With r2SCAN+rVV10, we obtain for C11H18O3 [P2_1] a valence-band separation Ev1 − Ev2 of 0.00 eV.

With r2SCAN shifted to the HSE06 gap + spin-orbit coupling, we obtain for Ba3Bi4 [Fdd2] a calculated excess of the optical onset over the energy gap of 0.27 eV, an E_onset (direct absorption, α = 10/μm) of 0.86 eV, a direct absorption coefficient at 589 nm of 37 per μm and a maximum theoretical PV efficiency for a 0.5-micrometer-thick absorber (direct absorption only) of 1.1 %.